| formula | case | method | remark | energy change from the stoichiometric interface (relative to H2 at 0 K, uncorrected) [eV per H added] |
|---|---|---|---|---|
| a shorted capacitor of polar (Pca21) Hf0.5Zr0.5O2 (001) between RuAl(110) electrodes | 8 cation planes thick, ordered alloy, CsCl-type RuAl strained to fit the film, abrupt single-domain model, polarization counted from cubic fluorite, with 1/2 H added for each outermost cation at its top interface, polarized away from the top interface | RPBE on r2SCAN+rVV10 geometries | not checked against measurements; includes any change in the interface's reconstruction | -0.37 |